Calculated properties

Calculations on SrPd₂Al (P6₃/mmc) with r²SCAN yield a principal EFG component Vzz at the Sr site of -7.70 ×10²¹ V/m², an EFG asymmetry (Sr) of 0.00, a magnitude of the Sr quadrupole coupling constant of 56.8 MHz, a highest NQR transition frequency for Sr of 9.46 MHz, a principal EFG component Vzz at the Pd site of 5.62 ×10²¹ V/m² and an EFG asymmetry (Pd) of 0.00. With r²SCAN, we obtain for BaCa₂LaPd (P4/mmm) a principal EFG component Vzz at the Ba site of 1.61 ×10²¹ V/m², an EFG asymmetry (Ba) of 0.00, a magnitude of the Ba quadrupole coupling constant of 9.18 MHz, a highest NQR transition frequency for Ba of 4.59 MHz, a principal EFG component Vzz at the Ca site of -4.96 ×10²¹ V/m² and an EFG asymmetry (Ca) of 0.12. Calculations on C₆H₈BaN₆O₈ (P1̄) with r²SCAN+rVV10 yield a principal EFG component Vzz at the Ba site of -7.40 ×10²¹ V/m², an EFG asymmetry (Ba) of 0.58, a magnitude of the Ba quadrupole coupling constant of 42.2 MHz and a highest NQR transition frequency for Ba of 22.3 MHz. Calculations on Ca₂Mo₂Si₂C (C2/m) with r²SCAN yield a principal EFG component Vzz at the Ca site of -0.25 ×10²¹ V/m², an EFG asymmetry (Ca) of 0.45, a magnitude of the Ca quadrupole coupling constant of 0.249 MHz, a highest NQR transition frequency for Ca of 0.052 MHz, a principal EFG component Vzz at the Mo site of -6.89 ×10²¹ V/m² and an EFG asymmetry (Mo) of 0.28. Calculations on RbCdSbI₆ (P312) with r²SCAN+rVV10 yield a principal EFG component Vzz at the Rb site of -1.08 ×10²¹ V/m², an EFG asymmetry (Rb) of 0.00, a magnitude of the Rb quadrupole coupling constant of 3.49 MHz, a highest NQR transition frequency for Rb of 1.74 MHz, a principal EFG component Vzz at the Cd site of -0.40 ×10²¹ V/m² and an EFG asymmetry (Cd) of 0.00. With r²SCAN, we obtain for TlRu(PO4)2 (R-3) a principal EFG component Vzz at the P site of -4.88 ×10²¹ V/m² and an EFG asymmetry (P) of 0.01. Calculations on CsPbAlSe₃ (Cmcm) with r²SCAN+rVV10 yield a principal EFG component Vzz at the Cs site of 4.88 ×10²¹ V/m², an EFG asymmetry (Cs) of 0.83, a magnitude of the Cs quadrupole coupling constant of 0.405 MHz, a highest NQR transition frequency for Cs of 0.080 MHz, a principal EFG component Vzz at the Pb site of 14.5 ×10²¹ V/m² and an EFG asymmetry (Pb) of 0.07. Calculations on YSc2Ni (Pnma) with r²SCAN yield a principal EFG component Vzz at the Ni site of 8.22 ×10²¹ V/m², an EFG asymmetry (Ni) of 0.30, a magnitude of the Ni quadrupole coupling constant of 32.2 MHz and a highest NQR transition frequency for Ni of 16.3 MHz. Calculations on Tl3La2MnS6 (C2/m) with r²SCAN+rVV10 yield a principal EFG component Vzz at the La site of 7.23 ×10²¹ V/m², an EFG asymmetry (La) of 0.24, a magnitude of the La quadrupole coupling constant of 36.0 MHz, a highest NQR transition frequency for La of 7.67 MHz, a principal EFG component Vzz at the Mn site of 1.54 ×10²¹ V/m² and an EFG asymmetry (Mn) of 0.35. With r²SCAN, we obtain for BiMgS₂Br (C2/m) a principal EFG component Vzz at the Bi site of -33.9 ×10²¹ V/m², an EFG asymmetry (Bi) of 0.19, a magnitude of the Bi quadrupole coupling constant of 346 MHz, a highest NQR transition frequency for Bi of 57.6 MHz, a principal EFG component Vzz at the Br site of -10.1 ×10²¹ V/m² and an EFG asymmetry (Br) of 0.23. Calculations on pyrochlore Mn₂Sb₂O₇ with r²SCAN+U yield a principal EFG component Vzz at the Mn site of -8.71 ×10²¹ V/m², an EFG asymmetry (Mn) of 0.00, a magnitude of the Mn quadrupole coupling constant of 69.5 MHz, a highest NQR transition frequency for Mn of 20.8 MHz, a principal EFG component Vzz at the Sb site of 0.50 ×10²¹ V/m² and an EFG asymmetry (Sb) of 0.01. Calculations on GaSiTe₄ (I4̄) with r²SCAN+rVV10 yield a principal EFG component Vzz at the Te site of -34.6 ×10²¹ V/m² and an EFG asymmetry (Te) of 0.94.